First-principles data

With SOGGA, we obtain for CoNbO3 [R-3] an E_f of -1.8 eV per atom.
With rVV10, we obtain for In2TeS4 [C2/m] an atomic volume of 27 A^3/atom.
With DFT-PBEsol, we obtain for CsRbAlInO4 [P2/m] a static dielectric constant of 46.
With HSE12s, we obtain for Ti4CuAl3 [P4/mmm] a DOS near E_F (about ±0.2 eV) of 0.546 states/eV per atom.